Simulation summary

Crystal & Space group & Case & measured & Method & Remark & Result \\
\hline
SrSiN2 & I-42d, no. 122 & - & - & PBEsol & - & average electronic part of the relative permittivity 5.189; n∞ (orientational average) 2.278; refractive index difference ne − no -0.078 \\
PbZrO3 & P21/m & - & PbZrO3 (Pbam): electronic permittivity = 4.8, refractive index = 2.16 (at 589 nm, least principal value) & PBEsol & - & average electronic part of the relative permittivity 6.463; n∞ (orientational average) 2.542 \\
CdIn2SnO6 & R3, no. 146 & +3% [1-100] uniaxial strain & - & PBEsol & doubtful & average electronic part of the relative permittivity 5.238; n∞ (orientational average) 2.289 \\
InGaAl2N4 & Cm, no. 8 & - & - & r²SCAN+D3(BJ) & - & average electronic part of the relative permittivity 5.222; n∞ (orientational average) 2.285 \\
Sr2CaSbBr2Cl & P4/mmm, no. 123 & - & - & LDA & doubtful & average electronic part of the relative permittivity 5.049; n∞ (orientational average) 2.247 \\
Ba3SrSn2S8 & C2, no. 5 & - & - & PBEsol & - & average electronic part of the relative permittivity 5.404; n∞ (orientational average) 2.325 \\
BaTiP2S8 & P-3, no. 147 & under biaxial strain of +4.5% in the (0001) plane, other dimensions fixed & - & r2SCAN & doubtful & average electronic part of the relative permittivity 8.291; n∞ (orientational average) 2.879 \\
Mg2Zn4SSe2Te3 & Pm, no. 6 & - & - & PBEsol & doubtful & average electronic part of the relative permittivity 7.119; n∞ (orientational average) 2.668 \\
Na2SnGeCl6 & R3, no. 146 & - & - & PBEsol & - & average electronic part of the relative permittivity 3.603; n∞ (orientational average) 1.898; refractive index difference ne − no -0.001 \\
Na2LiAgBe4Sb4 & C2/m, no. 12 & - & - & PBEsol & doubtful & average electronic part of the relative permittivity 13.10; n∞ (orientational average) 3.619 \\
Ga4Se2TeS3 & P1, no. 1 & - & - & r2SCAN & doubtful & average electronic part of the relative permittivity 6.546; n∞ (orientational average) 2.558 \\
Al2B3N5 & I-4m2, no. 119 & at p = 2 GPa & - & SG4 & - & average electronic part of the relative permittivity 4.828; n∞ (orientational average) 2.197; refractive index difference ne − no -0.022 \\
Mg2Zn2S3Se & P3m1, no. 156 & - & - & r²SCAN+D4 & - & average electronic part of the relative permittivity 4.735; n∞ (orientational average) 2.176; refractive index difference ne − no -0.034 \\
Na5CuSb2 & R-3m, no. 166 & - & - & PBEsol & doubtful & average electronic part of the relative permittivity 9.745; κl,avg (300 K) 0.636 W m⁻¹ K⁻¹; κ_lat ⊥ c at room temperature 0.586 W m⁻¹ K⁻¹; isotropic average of the lattice thermal conductivity tensor at room temperature in the absence of isotopic disorder 0.636 W m⁻¹ K⁻¹; n∞ (orientational average) 3.122 \\
LaAgO3 & Ama2, no. 40 & - & - & r2SCAN & - & average electronic part of the relative permittivity 6.031; n∞ (orientational average) 2.456 \\
KTlSn2Br6 & R3 & - & - & r2SCAN & doubtful: it relaxed to a cell whose proportions differ from the given one's by over 8% & average electronic part of the relative permittivity 3.981; n∞ (orientational average) 1.995 \\
Tl3VS4 & I-43m, no. 217 & - & - & PBEsol & - & average electronic part of the relative permittivity 8.558; n∞ (orientational average) 2.925; refractive index difference ne − no 0.000 \\
Zn6SeS5 & P31m, no. 157 & - & - & r2SCAN & - & average electronic part of the relative permittivity 5.542; n∞ (orientational average) 2.354; refractive index difference ne − no 0.025 \\
Sc2HfO5 & C2/c, no. 15 & - & - & AM05 & - & average electronic part of the relative permittivity 4.615; n∞ (orientational average) 2.148 \\
CaMg5Sb4 & P-3m1, no. 164 & - & - & PBEsol & doubtful & average electronic part of the relative permittivity 12.33; κl,avg (300 K) 1.914 W m⁻¹ K⁻¹; κ_lat ⊥ c at room temperature 1.804 W m⁻¹ K⁻¹; c-axis κ_lat at room temperature 2.134 W m⁻¹ K⁻¹; isotropic average of the lattice thermal conductivity tensor at room temperature in the absence of isotopic disorder 1.928 W m⁻¹ K⁻¹; n∞ (orientational average) 3.512 \\
Al2Te2S & P1 & - & - & r2SCAN & - & average electronic part of the relative permittivity 6.562; n∞ (orientational average) 2.562 \\
RbMgCl3 & Pm-3m, no. 221 & - & - & PBEsol & - & average electronic part of the relative permittivity 2.923; n∞ (orientational average) 1.710; refractive index difference ne − no 0.000 \\
SrCaCl2Br2 & P-1 & - & - & PBEsol & - & average electronic part of the relative permittivity 3.189; n∞ (orientational average) 1.786 \\
Ag2VPO6 & C2/m, no. 12 & at p = 8 GPa & - & r²SCAN+D3(BJ)-ATM & - & average electronic part of the relative permittivity 4.982; n∞ (orientational average) 2.232 \\